Calculated properties

crystal; space group; case; functional; remark; result
AlN₂Ti; I4₁/amd; C bound to the N vacancy, C with 3 Al and 3 Ti neighbors; PBEsol on rescaled r2SCAN geometries; not checked against measurements; "binding energy of interstitial C to the vacancy (positive if they attract, without zero-point energy) 6.34 eV; binding energy of interstitial C to the vacancy (positive if they attract, with zero-point energy from r2SCAN) 6.36 eV"
AlNTi₂; P6₃/mmc; C bound to the N vacancy, carbon with 6 Ti in its first coordination shell; r2SCAN+rVV10 on rescaled r2SCAN geometries; "not checked against measurements; the lowest interstitial has a host atom off its site, which may take a high barrier to reach; in the undisturbed crystal it would dissolve less, bind to vacancies more strongly and perhaps move faster"; "binding energy of interstitial C to the vacancy (positive if they attract, without zero-point energy) 3.67 eV; binding energy of interstitial C to the vacancy (positive if they attract, with zero-point energy from r2SCAN) 3.67 eV"
pentatitanium trisilicide; P6₃/mcm; C bound to the Ti vacancy, most stable of the nonequivalent Ti vacancy sites, C neighboring 5 Ti; DFT-r2SCAN; "not checked against measurements; includes the vacancy's move to another kind of site; a site further from the vacancy may bind it more"; "binding energy of interstitial C to the vacancy (positive if they attract, without zero-point energy) -1.48 eV; binding energy of interstitial C to the vacancy (positive if they attract, with zero-point energy) -1.48 eV"
HfB2; P6/mmm; C trapped at a vacancy of Hf, C next to 3 B, host B displaced off the lattice sites; PBEsol on rescaled r2SCAN geometries; not checked against measurements; "binding energy of interstitial C to the vacancy (positive if they attract, without zero-point energy) 1.79 eV; binding energy of interstitial C to the vacancy (positive if they attract, with zero-point energy from r2SCAN) 1.84 eV"
ruthenium oxide; P4₂/mnm; C bound to the O vacancy, carbon with 3 Ru in its first coordination shell; RPBE on rescaled r2SCAN geometries; "not checked against measurements; run without spin, though r2SCAN would give the crystal moments"; "binding energy of interstitial C to the vacancy (positive if they attract, without zero-point energy) 2.70 eV; binding energy of interstitial C to the vacancy (positive if they attract, with zero-point energy from r2SCAN) 2.76 eV"
rhodium silicide; Pnma; C bound to the Rh vacancy, 4 Si and 1 Rh around the C atom, Si of the host moved out of lattice position; RPBE on rescaled r2SCAN geometries; not checked against measurements; "binding energy of interstitial C to the vacancy (positive if they attract, without zero-point energy) 1.67 eV; binding energy of interstitial C to the vacancy (positive if they attract, with zero-point energy from r2SCAN) 1.67 eV"